Simulation summary

crystal, space group, system, theory, magnetization M [μB per atom]
monoclinic Cr₂Bi₂Co₂O₉, P2₁/c, -, r2SCAN, 0.00
nickel dibromide, -, "free-standing 2D crystal, +2% uniaxial strain in its plane, at right angles to a shortest lattice vector", HSE06, 0.67
trigonal VNaSeO₄, P-3m1, -, r2SCAN, 0.29
HfVSe4, P4/mmm, -, PBE, 0.33